DFT results

Q: What does DFT (PBEsol) give for the (110) surface of SrPSe3 [P21/c] (9.2 Å film)?
A: The surface energy γ is 0.50 J/m^2.

Q: What does PET-OMat-S (machine-learned potential) give for Ta3Mo(100) surface [Pmma] (4.6 Å thick)?
A: The surface energy γ is 2.40 J/m^2.

Q: What does AM05 give for HfMn6Sn6(10-11) surface [P6/mmm] (4.1 Å thick) (remark: doubtful: it includes the strain energy of another functional's geometry)?
A: The surface energy γ is 1.52 J/m^2.

Q: What does HSEsol give for Ra2Sn(111) surface [Fm-3m] (14.7 Å thick) (remark: doubtful: it includes the strain energy of another functional's geometry)?
A: The surface energy γ is 0.32 J/m^2.

Q: What does r2SCAN meta-GGA give for Sc4Te4Se(110) surface [C2/m] (3.8 Å thick)?
A: The surface energy γ is 0.63 J/m^2.

Q: What does r²SCAN+rVV10 give for IrPtSn4(101) surface [P4/mmm] (14.8 Å thick)?
A: The surface energy γ is 0.91 J/m^2.

Q: What does r²SCAN+rVV10 give for AuNiBi2(10-10) surface [P-3m1] (15.0 Å thick)?
A: The surface energy γ is 0.78 J/m^2.

Q: What does r2SCAN meta-GGA give for Ag2Cu4Al(11-20) surface [R3m] (6.8 Å thick)?
A: The surface energy γ is 1.18 J/m^2.

Task: estimate the SevenNet-0 (machine-learned potential) result for LaY5As6(010) surface [C2/m] (6.2 Å thick).
Answer: surface energy γ 1.30 J/m^2

Q: What does DFT-LDA give for the (10-10) surface of Zr3Pt2PdZn3 [P-62m] (12.4 Å film) (remark: doubtful: it includes the strain energy of another functional's geometry)?
A: The surface energy γ is 2.50 J/m^2.

Task: estimate the r2SCAN meta-GGA result for Ti3Se(110) surface [I-4] (14.2 Å thick).
Answer: surface energy γ 1.56 J/m^2

Q: What does GAM give for the (100) surface of Hf2Zr2CN [Cmmm] (11.3 Å film) (remark: doubtful: it includes the strain energy of another functional's geometry)?
A: The surface energy γ is 2.30 J/m^2.

Q: What does DFT-LDA give for the (100) surface of RbCl3 [P-1] (22.0 Å film) (remark: doubtful: it includes the strain energy of another functional's geometry)?
A: The surface energy γ is 0.11 J/m^2.

Task: estimate the HSE06 hybrid DFT result for the (100) surface of Rh4InSn6 [I-42m] (10.3 Å film) (remark: doubtful: it includes the strain energy of another functional's geometry).
Answer: surface energy γ 1.33 J/m^2

Q: What does DFT (PBEsol) give for the (001) surface of AuAg [Pmma] (5.0 Å film)?
A: The surface energy γ is 0.94 J/m^2.

Q: What does MS-B86bl give for Pd5Zn(10-10) surface [P-62m] (8.2 Å thick) (remark: doubtful: it includes the strain energy of another functional's geometry)?
A: The surface energy γ is 1.72 J/m^2.